{"formula": "monoclinic HfO₂", "sg": "No. 14", "case": "niobium–vacancy defect pair (NbHf–VO), charge +2, spin 1/2, on the O site with 3 Hf at a mean 2.08 Å, about C1 symmetry, nucleus: Hf with 6 O at 2.02 to 2.21 Å, 3.47 Å from the atom with the most spin", "xc": "DD-PBE0 on HSE06 geometries", "Voronoi spin population of the atom [electrons]": 0.109}